Formula & Symmetry & System & Theory & Remark & Result \\
\hline
HfO2 & Pca21 & Sc on Hf's site, charge 0, spin 1/2, about C1 symmetry & PBEsol on HSE06 geometries & a lower, rearranged state exists; the electron may be partly the host's own & sum of Hf atomic spin populations -0.03 electrons; sum of O atomic spin populations 1.04 electrons; sum of Sc atomic spin populations -0.01 electrons \\
reaction Rh(acac)(cod)* → Rh(cod)* + acac* on Rh(111) precovered with 15.9 Zn per nm² & - & 1.57 nm² cell, acac: acetylacetonate, cod: 1,5-cyclooctadiene & rev-vdW-DF2 & this method missed its lab check on clean surfaces' barriers & forward activation barrier from the adsorbed reactant 0.29 eV; transition-state energy referenced to the vapor-phase reactant -0.54 eV \\
GaP & - & substitutional titanium impurity at the gallium site (Ti$_{Ga}$), charge 0, spin 1/2, about D2 symmetry, nucleus: P with 3 Ga at 2.35 to 2.37 Å and 1 Ti at 2.42 Å, 2.42 Å from the atom with the most spin, mean of 4 alike & hybrid DFT (HSE06) & the isotropic part lacks core polarization & ³¹P isotropic hyperfine interaction a$_{iso}$ -52.6 MHz; ³¹P dipolar HFC A$_{dip}$ (A∥ = A$_{iso}$ + 2A_dip) -3.59 MHz \\
gas-phase reaction of Ta((CH$_3$)$_3$CN)(N(CH$_3$)$_2$)3 with Si$_2$H$_6$ to form the addition product Ta(SiH$_3$NC(CH$_3$)$_3$)(N(CH$_3$)$_2$)3(SiH$_3$) & - & - & PW6B95-D3(BJ)//ωB97X-D3(BJ) & not checked against measurements & Δ$_r$H(298 K) -30.0 kJ/mol \\